[HSE06 hybrid DFT] InGa3Al2N6 (space group C222), -3% biaxial strain in the (001) plane, other dimensions held: calculated minimum direct band gap = 3.401 eV
[rev-vdW-DF2] Mo3WS2Te6 (space group Imm2), (010) plane strained biaxially by +1.5%: calculated minimum direct band gap = 0.515 eV
[HSE06 hybrid DFT] ordered In0.75Ga0.25Sb (space group I-42m), uniaxially strained by +1% along [110]: calculated minimum direct band gap = 0.256 eV
[HSE06+D3] CaLiCl3 (space group Cmc2_1), sheared by +1.12% between the [001] and [010] axes: calculated minimum direct band gap = 6.907 eV, E(ε) − E(0) = 0.138 meV per atom, shear stress = 0.163 GPa